crystal & space group & system & functional & remark & highest Γ-point phonon frequency [cm^-1] \\
\hline
Ga$_{2}$AlBP$_{4}$ & P$\bar{4}$2m & lattice parameters set to Ga$_{2}$AlBAs$_{4}$ values & DFT-PBEsol & without LO-TO splitting & 489 \\
barium lanthanum zinc silicide (BaLaZn$_{2}$Si$_{2}$) & P$\bar{3}$m1 & +2% biaxial strain parallel to (0001), zero out-of-plane strain & hybrid DFT (HSE06) & without LO-TO splitting & 275 \\
Pt$_{3}$Pd$_{3}$Ag$_{3}$CdIn$_{2}$ & Cmm2 & - & PET-OMat-S (machine-learned potential) & without LO-TO splitting & 179 \\
V-Zn compound V$_{5}$Zn & Cmmm & lattice parameters set to V$_{5}$Au values & hybrid DFT (HSE06) & without LO-TO splitting & 310 \\
aluminum tantalum carbide (Al$_{2}$TaC$_{3}$) & P$\bar{3}$m1 & - & DFT (r2SCAN) & without LO-TO splitting & 684 \\
barium silver gold antimonide (Ba$_{2}$AgAuSb$_{2}$) & Pc & [100] axis strained by +1%, remaining dimensions unchanged & DFT-PBEsol & without LO-TO splitting & 164 \\
Pb2VO4 & I4/mmm & - & DFT-PBEsol & without LO-TO splitting & 525 \\
Zn$_{2}$Sb$_{2}$O$_{7}$ & C2/m & - & DFT (r2SCAN) & without LO-TO splitting & 930 \\
TaNb$_{5}$As$_{2}$P$_{4}$ & Imm2 & biaxially strained by -2% in the (001) plane & DFT (r2SCAN) & without LO-TO splitting & 396 \\
Sc2Cu2GeSn & P3m1 & - & DFT-PBEsol & without LO-TO splitting & 271 \\
Zn-Al compound Zn$_{3}$Al & C2/m & biaxially strained by -2% in the (010) plane & DFT-PBEsol & without LO-TO splitting & 307 \\
mercury cadmium sulfide (HgCd$_{2}$S$_{3}$) & I$\bar{4}$m2 & - & DFT (r2SCAN) & without LO-TO splitting & 283 \\
radium strontium selenide (RaSr$_{2}$Se$_{3}$) & P$\bar{3}$m1 & biaxially strained by +2% in the (11$\bar{2}$0) plane & DFT (r2SCAN) & without LO-TO splitting & 175 \\
Ti-Zn-Al compound TiZnAl & P$\bar{6}$m2 & lattice parameters set to TiZnGa values & SevenNet-l3i5 (machine-learned potential) & without LO-TO splitting & 365 \\
NBrCl & P-1 & +2.4% biaxial strain in the (100) plane, other dimensions held & HSE06+D3 & without LO-TO splitting & 2547 \\
FeB-type TiSi & - & +3.38% [100]/[010] shear strain & hybrid DFT (HSE06) & without LO-TO splitting & 478 \\
Cd$_{2}$AsCl & I$\bar{4}$2d & - & hybrid DFT (HSE06) & without LO-TO splitting & 246 \\
delafossite YCuO2 & R-3m & +0.8% biaxial strain in the (0001) plane & DFT-PBEsol & without LO-TO splitting & 672 \\
V-Fe compound V$_{3}$Fe & Pm$\bar{3}$n & - & PET-OMat-S (machine-learned potential) & without LO-TO splitting & 361 \\
Nb5Ir & Cmmm & - & DFT-PBEsol & without LO-TO splitting & 250 \\
RuCu2Al & F-43m & - & HSE12s & without LO-TO splitting & 306 \\
barium magnesium selenide (Ba$_{4}$MgSe$_{5}$) & R$\bar{3}$m & - & PET-OMAD-S (machine-learned potential) & without LO-TO splitting & 237 \\
Rb$_{4}$HCl$_{2}$Br & P2/m & ε_[100] = +0.5%, uniaxial & PET-OMAD-S (machine-learned potential) & without LO-TO splitting & 454 \\
lanthanum nickel antimonide (LaNiSb) & P6$_{3}$/mmc & - & DFT-PBEsol & without LO-TO splitting & 221 \\